According to vdW-DF2, the (10-10) surface of hexagonal CuYZn (space group P-62m) (18.3 Å thin film) has an E_vac − EF of 3.61 eV. According to optB86b-vdW, the (100) surface of monoclinic RuTa5 (space group C2/m) (9.7 Å thin film) has an E_vac − EF of 4.23 eV. At the DFT-r2SCAN level, the (100) surface of tetragonal La4OSn2 (space group I4/mmm) (9.6 Å thin film) shows an E_vac − EF of 2.78 eV. According to DFT-r2SCAN, the (010) surface of orthorhombic GeMoSi3W (space group Cmcm) (11.9 Å thin film) has an E_vac − EF of 4.55 eV. According to DFT-r2SCAN, the (100) surface of orthorhombic NiP3Si2 (space group Imm2) (3.5 Å thin film) has an E_vac − EF of 5.36 eV. According to DFT-HSE06, the (110) surface of orthorhombic CaCuLaNi (space group Amm2) (7.1 Å thin film) has an E_vac − EF of 2.97 eV. At the DFT (LDA) level, the (010) surface of La5NiTe2 (space group Pbam) (18.8 Å film) shows an E_vac − EF of 3.04 eV. At the DFT (LDA) level, a slab model of the (001) surface of Nb (thickness ~14 Å, Mo replacing the outermost Nb atoms) shows an E_vac − EF of 4.64 eV. At the DFT-r2SCAN level, the (110) surface of AgTeSe4 (space group P2/c) (7.9 Å film) shows an E_vac − EF of 5.10 eV. At the HISS level, the (100) surface of tetragonal CaGeNi (space group P4/nmm) (8.3 Å thin film) shows an E_vac − EF of 3.31 eV. At the DFT-PBEsol level, the (10-10) surface of Hf3NbAl2 (space group P-3m1) (8.3 Å film) shows an E_vac − EF of 3.89 eV. According to DFT-PBEsol, the (001) surface of tetragonal Cr2V3 (space group I4/mmm) (21.8 Å thin film) has an E_vac − EF of 4.07 eV. According to DFT-r2SCAN, a nanosheet of Mo4NbSSe9 (remark: doubtful) has an E_vac − EF of 5.59 eV. According to DFT-PBEsol, the (010) surface of monoclinic AgAuCuSn (space group P21/m) (9.0 Å thin film) has an E_vac − EF of 4.58 eV. According to DFT-HSE06, a substitutional Si impurity at the B site in a sheet of BSe (substituted fraction x = 1/32) (remark: doubtful) has an E_vac − EF of 2.59 eV. At the v2-sregTM level, the (110) surface of tetragonal Cu2Mg3Rh (space group P4/mmm) (4.4 Å thin film) shows an E_vac − EF of 3.58 eV. At the DFT-PBEsol level, the (100) surface of tetragonal AsLaORu (space group P4/nmm) (6.1 Å thin film) shows an E_vac − EF of 3.70 eV. At the DFT-PBEsol level, the (10-10) surface of rhombohedral N2ScY (space group R-3m) (6.7 Å thin film) (remark: doubtful) shows an E_vac − EF of 3.33 eV. In the lab, CMo2 (phase not stated) shows a work function of 4.74 eV. At the DFT-r2SCAN level, the (010) surface of orthorhombic CMo2 (space group Pnnm) (5.2 Å thin film) shows an E_vac − EF of 3.63 eV. At the DFT (LDA) level, the (001) surface of orthorhombic AuCu3In (space group Imma) (12.7 Å thin film) shows an E_vac − EF of 4.48 eV. According to SOGGA, the (110) surface of Ti2Nb2CN3 (space group P4/mmm) (10.8 Å film) has an E_vac − EF of 3.13 eV. According to DFT-r2SCAN, the (010) surface of monoclinic Ba2CaO6Ta (space group C2/m) (11.9 Å thin film) has an E_vac − EF of 5.75 eV. At the v2-sregTM level, the (001) surface of tetragonal Al3Co2 (space group I4/mmm) (14.1 Å thin film) shows an E_vac − EF of 3.56 eV. According to DFT-HSE06, the (010) surface of monoclinic AgNi3Sn3 (space group Cm) (4.1 Å thin film) has an E_vac − EF of 4.49 eV.